According to transition-state theory on ωB97M-V//r2SCAN+rVV10, the reaction O-H* + Ni(EtCp)2 → O-Ni(EtCp)* + EtCpH (first ligand exchange) on low-cristobalite SiO2(101) with 4.9 single silanol groups per square nanometre (in-plane supercell area 1.63 nm²) (remark: r2SCAN+rVV10 missed its lab check on barriers; a higher saddle may lie on the way) has a log10 of the surface reaction rate constant in s⁻¹, starting from the adsorbed state, at 100 °C of -0.7, a log10 of the surface reaction rate constant in s⁻¹, starting from the adsorbed state, at 200 °C of 2.0, a log10 of the surface reaction rate constant in s⁻¹, starting from the adsorbed state, at 300 °C of 3.8 and a log10 of the surface reaction rate constant in s⁻¹, starting from the adsorbed state, at 400 °C of 5.0.